According to HSE, an YCuBi₂(100) slab (space group No. 129) (9.0 Å thick film) has an electronic density of states near the Fermi level (within about 0.2 eV) of 0.341 states/eV per atom.

At the optB88-vdW level, Y₃PdAg₂ (space group No. 123) shows an electronic density of states near the Fermi level (within about 0.2 eV) of 0.739 states/eV per atom.

According to GGA-PBEsol, Nb₂MoZn (space group No. 123) has an electronic density of states near the Fermi level (within about 0.2 eV) of 0.498 states/eV per atom, a mean magnitude of the group velocity on the Fermi surface of 4.277 10⁵ m/s, a modulus of rigidity (Hill average) of 78.35 GPa, a Young's modulus (Voigt–Reuss–Hill average) of 206.6 GPa, a second-order elastic constant C11 of 308.6 GPa and a second-order elastic constant C12 of 143.6 GPa.

According to GGA-PBEsol, an Ag₂Cu₂In(101̄1) slab (space group No. 166) (10.0 Å thick film) has an electronic density of states near the Fermi level (within about 0.2 eV) of 0.303 states/eV per atom.

According to r²SCAN, a Ni₂In₃(112̄0) slab (space group No. 164) (8.7 Å thick film) has an electronic density of states near the Fermi level (within about 0.2 eV) of 0.454 states/eV per atom.

At the GGA-PBEsol level, the (001) surface of Au3Cu2 (space group C2/m) (13.4 Å film) shows an electronic density of states near the Fermi level (within about 0.2 eV) of 0.315 states/eV per atom.

According to r²SCAN+D3(BJ), a sheet of Hf2TiSe4Te2 (space group Cm) (2 layers) has an electronic density of states near the Fermi level (within about 0.2 eV) of 0.211 states/eV per atom.

According to GGA-PBEsol, a (101̄0) surface slab of Sc₃As₂S (roughly 10 Å in thickness, a {211} face of the cubic parent, outermost scandium substituted with indium) has an electronic density of states near the Fermi level (within about 0.2 eV) of 0.194 states/eV per atom.

According to r²SCAN, the (001) surface of Ti2NbSn (space group Cmcm) (7.1 Å film) has an electronic density of states near the Fermi level (within about 0.2 eV) of 1.171 states/eV per atom.

According to optPBE-vdW, La₂PtAl (space group No. 160) has an electronic density of states near the Fermi level (within about 0.2 eV) of 0.914 states/eV per atom and a mean magnitude of the group velocity on the Fermi surface of 2.895 10⁵ m/s.

At the GGA-PBEsol level, a (010) surface slab of RuPdO₄ (~10 Å thick ({110} of the parent tetragonal lattice)) shows an electronic density of states near the Fermi level (within about 0.2 eV) of 0.999 states/eV per atom.

At the HSE12s+SOC level, a Ca₂Pd₂Ag(100) slab (space group No. 71) (6.7 Å thick film) shows an electronic density of states near the Fermi level (within about 0.2 eV) of 0.412 states/eV per atom.